Computed values

compound, space group, functional, "volume by a learned potential, on a structure that it relaxed and DFT didn't [Å³ per atom]", "formation energy by a learned potential, on a structure that it relaxed and DFT didn't [eV per atom]", "energy above rivals by a learned potential, on a structure that it relaxed and DFT didn't [meV per atom]"
Ru4Na3P5, #12, "a learned potential, on a structure that the potential relaxed and DFT didn't", 16.60, -0.504, 93
GaLi7Si2, #38, "a learned potential, on a structure that the potential relaxed and DFT didn't", 14.49, -0.269, 18